DFT results

Crystal	System	Functional	Remark	Specific resistance added to the clean boundary's [fΩ m²]	Specific resistance [fΩ m²]	Mean electron reflection probability [%]	Landauer conductance per area [×10¹⁵ S/m²]
Si solute at the fcc Al Σ3 (112)[1-10] STGB	substituting for Al, 1.28 solute atoms per nm²	r²SCAN + Landauer transport	this method missed its lab check on pure metals' clean boundaries; the solute changed the boundary's structure; may not be converged	-0.023	0.315	30.9	0.9793